Formula  System  Functional  Remark  Result
Ga-Zn-O in the amorphous phase (Ga:Zn at. ratio 2:1)  Ga atom (bonded to 4 O; 3.05 Å from the defect) at an O vacancy holding two H (charge 0; as two H on metals; the missing O was bonded to 2 Ga and 1 Zn; nearest metals Ga at 1.7 Å, Zn at 1.8 Å, Ga at 2.1 Å, Ga at 3.0 Å and Ga at 3.3 Å)  r²SCAN  such values missed their lab check; a learned potential made the glass  ⁷¹Ga quadrupolar coupling constant C_Q -21.4 MHz; EFG asymmetry parameter η 0.54
non-crystalline Ga$_{2}$O$_{3}$  Ga atom (bonded to 4 O; 2.88 Å from the defect) at interstitial H (charge +1; as a hydroxyl; nearest metals Ga at 2.3 Å, Ga at 2.4 Å, Ga at 2.4 Å, Ga at 2.5 Å and Ga at 2.9 Å)  r²SCAN  such values missed their lab check; a learned potential made the glass  ⁷¹Ga quadrupolar coupling constant C_Q 18.4 MHz; EFG asymmetry parameter η 0.66
In-Ga-O in the amorphous phase (In:Ga at. ratio 1:5)  Ga atom (bonded to 4 O at 1.86 to 1.87 Å), pristine, quenched model 8  HSE06 on r2SCAN geometries  such values missed their lab check; a learned potential made the glass  ⁷¹Ga quadrupolar coupling constant C_Q -15.9 MHz
amorphous In-Ga oxide (In:Ga = 1:2)  Ga atom (bonded to 4 O; to 5 O without the defect; 2.33 Å from the defect) at an O vacancy with two H 3.5 and 4.1 Å away (charge 0; as two H on metals; the missing O was bonded to 1 In and 2 Ga; the metals nearest to the vacant site are Ga at 2.0 Å, In at 2.0 Å, Ga at 2.3 Å, In at 3.0 Å and In at 3.5 Å)  HSE06 on r2SCAN geometries  such values missed their lab check; a learned potential made the glass  ⁷¹Ga quadrupolar coupling constant C_Q 28.2 MHz
amorphous In-Ga oxide (In:Ga = 1:1)  Ga atom (bonded to 4 O at 1.83 to 1.88 Å) (the 3rd highest in coupling of 3 such), defect-free, quenched sample 8  r²SCAN  such values missed their lab check; a learned potential made the glass  ⁷¹Ga quadrupolar coupling constant C_Q -17.8 MHz; EFG asymmetry parameter η 0.75
Ga-Zn-O in the amorphous phase (Ga:Zn at. ratio 1:2)  Ga atom (bonded to 5 O at 1.91 to 1.99 Å), pristine, quenched model 6  r²SCAN  such values missed their lab check; a learned potential made the glass  ⁷¹Ga quadrupolar coupling constant C_Q 10.6 MHz; EFG asymmetry parameter η 0.48
In-Ga-O in the amorphous phase (In:Ga at. ratio 3:1)  Ga atom (bonded to 5 O; to 6 O without the defect; 2.11 Å from the defect) at an O vacancy holding one H (charge +1; as H on metal; the missing O was bonded to 3 In and 1 Ga; nearest metals In at 2.0 Å, In at 2.1 Å, Ga at 2.1 Å, In at 2.7 Å and Ga at 3.7 Å)  LAK on r2SCAN geometries  such values missed their lab check; a learned potential made the glass  ⁷¹Ga quadrupolar coupling constant C_Q 14.1 MHz
amorphous In-Ga-Zn oxide (In:Ga:Zn = 2:3:1)  Ga atom (bonded to 5 O at 1.81 to 2.02 Å), defect-free, quenched sample 3  r²SCAN  such values missed their lab check; a learned potential made the glass  ⁷¹Ga quadrupolar coupling constant C_Q -12.1 MHz; EFG asymmetry parameter η 0.62
amorphous In-Ga-Zn oxide (In:Ga:Zn = 1:3:6)  Ga atom (bonded to 4 O at 1.81 to 1.90 Å), defect-free, quenched sample 5  HSE06 on r2SCAN geometries  such values missed their lab check; a learned potential made the glass  ⁷¹Ga quadrupolar coupling constant C_Q -10.8 MHz
Ga-Zn-O in the amorphous phase (Ga:Zn at. ratio 1:1)  Ga atom (bonded to 4 O; 2.98 Å from the defect) at an O vacancy holding two H (charge +2; as one H on metal and a hydroxyl; the missing O was bonded to 2 Ga and 1 Zn; nearest metals Ga at 1.9 Å, Ga at 1.9 Å, Ga at 3.5 Å, Zn at 3.8 Å and Ga at 3.8 Å)  HSE06 on r2SCAN geometries  such values missed their lab check; a learned potential made the glass; includes a lasting rearrangement of the glass  ⁷¹Ga quadrupolar coupling constant C_Q 13.8 MHz
amorphous multicomponent oxide with In, Ga and Zn cations in a mole ratio of 1:2:1  Ga atom (bonded to 5 O; 3.92 Å from the defect) at an O vacancy (charge +2; the missing O was bonded to 1 In and 2 Zn; nearest metals Zn at 2.0 Å, In at 2.0 Å, Zn at 2.1 Å, Ga at 3.5 Å and In at 3.7 Å)  r²SCAN  such values missed their lab check; a learned potential made the glass; includes a lasting rearrangement of the glass  ⁷¹Ga quadrupolar coupling constant C_Q -12.3 MHz; EFG asymmetry parameter η 0.56
amorphous multicomponent oxide with In, Ga and Zn cations in a mole ratio of 1:4:1  Ga atom (bonded to 4 O; 3.48 Å from the defect) (the lower in coupling of 2 such) at an O vacancy (charge +2; the missing O was bonded to 3 Ga; nearest metals Ga at 2.4 Å, Ga at 2.7 Å, Ga at 2.9 Å, Ga at 3.3 Å and Ga at 3.5 Å)  HSE06 on r2SCAN geometries  such values missed their lab check; a learned potential made the glass  ⁷¹Ga quadrupolar coupling constant C_Q 20.1 MHz
amorphous multicomponent oxide with In, Ga and Zn cations in a mole ratio of 3:2:1  Ga atom (neighbours O at 1.82, 1.83 and 1.90 Å; H at 1.57 Å; nearest metal In at 3.19 Å; 1.57 Å from the defect) at an O vacancy holding one H (charge -1; as H on metal; the missing O was bonded to 1 In and 2 Ga; nearest metals Ga at 1.8 Å, In at 2.4 Å, Ga at 2.8 Å, In at 3.4 Å and Ga at 3.5 Å)  LAK on r2SCAN geometries  such values missed their lab check; a learned potential made the glass; it may ionize in a larger cell; metals trap two of the electrons, and in HSE06 such forms are almost never as stable as charge +1  ⁷¹Ga quadrupolar coupling constant C_Q 17.0 MHz; EFG asymmetry parameter η 0.61
low-density a-InGaZnO$_{4}$ (ρ = 4.75 g/cm³)  Ga atom (bonded to 4 O; 3.82 Å from the defect) at an O vacancy (charge +2; the missing O was bonded to 1 In, 1 Ga and 2 Zn; nearest metals Zn at 1.9 Å, Ga at 2.2 Å, In at 2.6 Å, Zn at 2.7 Å and Zn at 3.0 Å)  LAK on r2SCAN geometries  such values missed their lab check; a learned potential made the glass; includes a lasting rearrangement of the glass  ⁷¹Ga quadrupolar coupling constant C_Q -13.4 MHz
amorphous Ga-Zn oxide (Ga:Zn = 5:1)  Ga atom (bonded to 4 O at 1.81 to 1.88 Å) (the highest in coupling of 3 such), defect-free, quenched sample 5  HSE06 on r2SCAN geometries  such values missed their lab check; a learned potential made the glass  ⁷¹Ga quadrupolar coupling constant C_Q 23.7 MHz
amorphous In-Ga-Zn oxide (In:Ga:Zn = 3:1:2)  Ga atom (bonded to 5 O; 2.44 Å from the defect) at interstitial H (charge -1; as a hydroxyl; nearest metals Ga at 2.4 Å, Ga at 2.5 Å, In at 2.6 Å, In at 2.7 Å and Zn at 3.2 Å)  LAK on r2SCAN geometries  such values missed their lab check; a learned potential made the glass; it may ionize in a larger cell; metals trap two of the electrons, and in HSE06 such forms are almost never as stable as charge +1  ⁷¹Ga quadrupolar coupling constant C_Q 9.0 MHz